Calculated properties

Calculations on Mg3BeSe4 (P-43m) with HSE06 (remark: doubtful: it includes the strain energy of another functional's geometry) yield a mixing enthalpy with respect to F-43m MgSe and F-43m BeSe of 47.55 meV/atom.